[r2SCAN] a-InGaZnO4 at a low density of 5.24 g/cm³, 13 O atoms (those within 4 Å of the defect) at an O vacancy (charge 0; the missing O was bonded to 2 In and 1 Ga; nearest metals In at 1.7 Å, In at 1.8 Å, Ga at 2.2 Å, Ga at 2.9 Å and In at 3.4 Å) (remark: not checked against measurements; a learned potential made the glass): average initial-state O 1s core-level binding energy shift relative to the same atoms in the defect-free structure = -0.27 eV